## tetragonal MgRu3Si2 (space group P4/mmm, no. 123)
r2SCAN meta-GGA results
shear modulus: 102 GPa
Young's modulus: 262 GPa
Poisson ratio: 0.28
density: 8.06 g/cm³
hydrostatic bulk modulus: 196 GPa
universal anisotropy index: 0.09

## AgSeO3 (space group P-1)
HSE06 hybrid DFT results
sizes of the largest moments within atomic spheres (Ag): 0.46 μB
sizes of the largest moments within atomic spheres (O): 0.13 μB

## hexagonal Rb2SnSi3O9 (space group P63/m, no. 176)
HSE06 hybrid DFT results
calculated least direct gap: 6.28 eV
calculated band gap with spin-orbit coupling: 5.94 eV
calculated least direct gap with spin-orbit coupling: 6.28 eV

## monoclinic Ti4Cu2Ga5 (space group P2/m, no. 10)
r2SCAN meta-GGA results
mean Bader basin volume (Ti): 11.3 Å³
mean Bader basin volume (Cu): 15.2 Å³
mean Bader basin volume (Ga): 17.9 Å³

## tetragonal W3Mo4Cr (space group P4/mmm, no. 123)
r2SCAN meta-GGA results
colour CIELAB (L*): 81
colour CIELAB (a*): -1
colour CIELAB (b*): 1
colour CIELAB (C*): 1

## orthorhombic RhPd2Sn2 (space group Cmc21, no. 36)
r2SCAN meta-GGA results
calculated band gap: 0.0 eV

## triclinic C36H26Br2N2O8 (space group P-1, no. 2)
r²SCAN+rVV10 results
mean Bader charge (C): 0.23 e
mean Bader charge (H): 0.18 e
mean Bader charge (O): -1.25 e
mean Bader charge (N): -1.38 e
mean Bader charge (Br): -0.09 e

## Na2TaPN4 (space group I-4)
r²SCAN shifted to the HSE06 gap results
onset of direct absorption at 1 per μm: 4.41 eV
calculated onset above band gap: 0.30 eV
onset of direct absorption at 10 per μm: 4.52 eV
direct absorption at 589 nm: 0.00 per μm
efficiency of an ideal solar cell 0.5 μm thick by direct absorption: 0.0 %

## WFe2Zn (space group Fm-3m)
r2SCAN meta-GGA results
nearest neighbours (Fe–Zn): 2.56 Å
nearest neighbours (W–Fe): 2.56 Å

## tetragonal YPdCuGa2 (space group I-4m2, no. 119)
r2SCAN meta-GGA results
plasma frequency: 5.81 eV
rms Fermi velocity: 6.30 ×10⁵ m/s
resistivity times mean free path: 9.95 ×10⁻¹⁶ Ω m²
lowest plasma frequency: 5.75 eV
highest plasma frequency: 5.83 eV
resistivity times mean free path along best axis: 9.43 ×10⁻¹⁶ Ω m²

## monoclinic TlMgMnBr5 (space group C2/c, no. 15)
r²SCAN+U+rVV10 results
nearest neighbours (Mn–Br): 2.50 Å
nearest neighbours (Mg–Br): 2.58 Å
nearest neighbours (Tl–Br): 3.25 Å

## tetragonal Mn2Ir5GaB2 (space group P4/mbm, no. 127)
r2SCAN meta-GGA results
mean Bader basin volume (Mn): 10.1 Å³
mean Bader basin volume (Ir): 17.1 Å³
mean Bader basin volume (Ga): 9.9 Å³
mean Bader basin volume (B): 5.9 Å³

## β-GaO(OH)
r²SCAN with spin–orbit coupling results
valence spin splitting: 8 meV
conduction spin splitting: 0.00 meV

## monoclinic Rb3UPu2Te6 (space group C2/m, no. 12)
r²SCAN+rVV10 results
calculated band gap: 0.1 eV

## Y3Ir2Al3 (space group Pnma)
r2SCAN meta-GGA results
states at Fermi level with spin-orbit coupling: 0.74 per eV per atom
cohesive energy with spin-orbit coupling: 5.32 eV/atom

## orthorhombic PtIn3 (space group Cmcm, no. 63)
r2SCAN meta-GGA results
remark: metallic, and in good metals electrons carry most of the heat
bulk over shear modulus: 2.67
longitudinal sound speed: 3.58 km/s
transverse sound speed: 1.79 km/s
mean sound speed: 2.01 km/s
Debye temperature: 214 K
minimum lattice thermal conductivity: 0.51 W/(m K)

## monoclinic BaCa5Te6 (space group C2/m, no. 12)
r²SCAN+rVV10 shifted to the HSE06 gap results
calculated onset above band gap: 0.88 eV
onset of direct absorption at 10 per μm: 3.36 eV
direct absorption at 589 nm: 0.00 per μm
efficiency of an ideal solar cell 0.5 μm thick by direct absorption: 2.6 %

## MgIrGa4 (space group Pmma)
r2SCAN meta-GGA results
shear modulus: 41.6 GPa
Young's modulus: 109 GPa
Poisson ratio: 0.31
density: 8.01 g/cm³
hydrostatic bulk modulus: 96.7 GPa
universal anisotropy index: 0.33

## CuCrAsO6 (space group P42nm)
HSE06 hybrid DFT results
sizes of the largest moments within atomic spheres (Cr): 1.69 μB
sizes of the largest moments within atomic spheres (Cu): 1.13 μB
sizes of the largest moments within atomic spheres (O): 0.19 μB

## TmScO2Te (space group P21/m)
r2SCAN meta-GGA results
remark: 4f levels left out
energy above hull: 0.0 meV/atom
density: 6.82 g/cm³
formation energy with spin-orbit coupling: -3.189 eV/atom

## rhombohedral CaZrP2 (space group R-3m, no. 166)
r2SCAN meta-GGA results
interband ε2 (0.5 eV): 0.86
interband ε2 (0.75 eV): 0.40
interband ε2 (1 eV): 8.2
interband ε2 (1.25 eV): 21
interband ε2 (1.5 eV): 20
interband ε2 (2 eV): 15

## cubic Na3AsS3 (space group P213, no. 198)
r²SCAN shifted to the HSE06 gap results
onset of direct absorption at 10 per μm: 3.53 eV
direct absorption at 589 nm: 0.00 per μm
efficiency of an ideal solar cell 0.5 μm thick by direct absorption: 1.1 %

## tetragonal Cs3Mg2Cl7 (space group I4/mmm, no. 139)
r²SCAN+rVV10 results
field gradient Vzz (Mg): -0.41 ×10²¹ V/m²
field gradient's asymmetry (Mg): 0.00
quadrupole coupling size (Mg): 1.96 MHz
highest NQR line (Mg): 0.589 MHz

## rhombohedral Y3Mg8 (space group R-3m, no. 166)
r2SCAN meta-GGA results
formation energy: -0.1 eV/atom

## Ba2CuAuP2 (space group P-6m2)
r²SCAN+rVV10 results
mean Bader charge (Ba): 1.32 e
mean Bader charge (Cu): -0.01 e
mean Bader charge (Au): -0.56 e
mean Bader charge (P): -1.04 e

## rhombohedral ScTi2Fe9 (space group R-3m, no. 166)
r2SCAN meta-GGA results
volume: 13 Å³/atom

## triclinic C7H9BrClNO4 (space group P-1, no. 2)
r²SCAN+rVV10 shifted to the HSE06 gap results
refractive index at long wavelengths: 1.71
electronic permittivity: 2.94
refractive index at 589 nm: 1.75
birefringence at long wavelengths: 0.274
birefringence at 589 nm: 0.306
Abbe number: 31

## tetragonal Li2FeI4 (space group P-42m, no. 111)
r²SCAN+U+rVV10 results
sizes of spin moments (with spin-orbit coupling, Fe): 3.61 μB

## cubic HfCoSn (space group F-43m, no. 216)
r2SCAN meta-GGA results
largest spin moment within a sphere: 1.02 μB

## Mg5Ag6Sn (space group Cmmm)
r2SCAN meta-GGA results
volume: 18 Å³/atom

## NdSb2 (space group Cmce)
r²SCAN+rVV10 results
reflectance (450 nm): 41 %
reflectance (550 nm): 41 %
reflectance (633 nm): 46 %
reflectance (650 nm): 48 %

## tetragonal LaMnO4 (space group I41/amd, no. 141)
r²SCAN+U results
mean Bader charge (La): 2.25 e
mean Bader charge (Mn): 2.00 e
mean Bader charge (O): -1.06 e